DFT results

Task: estimate the MACE-MPA-0 (machine-learned potential) result for GeSi3 (space group P-4m2) (-1.5% biaxial strain in the (100) plane).
Answer: volume 20.6 Å³/atom

Q: What does PET-OMat-S (machine-learned potential) give for HfZr7N8 (space group I4/mmm)?
A: The volume is 12.1 Å³/atom.

Task: estimate the PET-OMat-S (machine-learned potential) result for the lithium iron niobium oxide Li3Fe3NbO8 (space group R-3m) (-0.75% uniaxial strain along [0001]).
Answer: volume 10.6 Å³/atom

Task: estimate the PET-OMAD-S+D3(BJ) (machine-learned potential) result for the tungsten molybdenum selenide WMoSe4 (space group P-6m2) (+1.5% biaxial strain in the (0001) plane).
Answer: volume 19.2 Å³/atom